[DFT-r2SCAN] Rb2ScReO6 (Fm-3m): formation enthalpy = -2.4 eV per atom